Within MACE-MPA-0 (machine-learned potential), CuAuMg2 (space group Fm-3m) is found to have a mean atomic volume of 16.8 Å³/atom.
Within PET-OMat-S (machine-learned potential), Zn2Fe2OS3 (space group C222) is found to have a mean atomic volume of 16.3 Å³/atom.